First-principles data

| Formula | System | Theory | Remark | Result |
|---|---|---|---|---|
| Mn substituting for Ni at the Σ5 (210)[001] symmetric tilt grain boundary in NiAl with the CsCl structure | Ni substitutional site, 2.7 Å off the boundary plane, 1 solute/0.73 nm² | r²SCAN | not checked against measurements | segregation energy from a substitutional site in bulk NiAl (negative if bound) -0.30 eV |
| Ti_Ni substitutional defect at the NiAl(110)/Ru(0001) coincidence-lattice interface | Γ = 1/0.93 atoms/nm², 8:15 interface supercell, twisted by 30°, Ru lattice strained -0.2% and -2.2% | r²SCAN | not checked against measurements; an idealized interface, with no sites tried inside the Ru | segregation energy from a substitutional site in bulk NiAl (negative if bound) (most stable site) -1.96 eV |